Calculated properties

At the r2SCAN level, FeCu6O8 (Fm-3m) shows a formation energy of -0.84 eV per atom.

At the PBE level, ZnAg2Zr (Fm-3m) shows a calculated density of 8.55 g/cm3, a cohesion energy of 3.19 eV per atom and a density of states at the Fermi level of 0.38 per eV per atom.

According to r2SCAN, ordered Zr0.75Ti0.25Fe2 (R3m) has a largest atom-resolved magnetic moment of 2.53 μ_B, a Js of 0.94 T and a magnitude of the spin polarization at the Fermi level of 4 %.

According to PBE, Gd3NaF10 (R3) has a volume per atom of 13.2 Å³/atom.

At the r2SCAN+rVV10 level, LiBC2 (Amm2) shows a magnetic moment of 0.00 μB per atom.

According to HSE06, Ac2HfSe4S (Pbam) has a calculated bandgap energy of 0.80 eV.

At the r2SCAN level, Tc2Ca (P63/mmc) shows a formation energy of 0.23 eV per atom.

At the r2SCAN+U level, FeSr4O5 (Pmmn) shows a formation energy of -2.71 eV per atom.